{"formula": "CH3N(CH3)CH2CH2NCH3(a) → CH3N(CH3)CH2CHNCH3(a) + H(a) on the Si-terminated (111) face of CoSi2", "xc": "RPBE//rev-vdW-DF2", "ETS − EIS, with the adsorbed reactant as initial state [eV]": 1.02}
{"formula": "elementary step CH3NCH* → CH3NC* + H* on the Ru/Si-terminated (110) surface of RuSi in the CsCl structure type", "xc": "RPBE//rev-vdW-DF2", "ETS − EIS, with the adsorbed reactant as initial state [eV]": 1.16}
{"formula": "the reaction SiBrI3* → SiBrI2* + I* on Si-terminated hexagonal MoSi2(10-11)", "xc": "optB88-vdW//rev-vdW-DF2", "remark": "the same calculation in rev-vdW-DF2 missed its lab check", "ETS − EIS, with the adsorbed reactant as initial state [eV]": 0.49, "transition-state energy relative to the gas-phase reactant [eV]": -0.37}
{"formula": "reaction Si(CH3)(N(C(CH3)(NCH3))(CH3))* → SiN(C(CH3)(NCH3))(CH3)* + CH3* on Ru(0001)", "xc": "optB88-vdW//rev-vdW-DF2", "remark": "the same calculation in rev-vdW-DF2 missed its lab check", "ETS − EIS, with the adsorbed reactant as initial state [eV]": 1.28}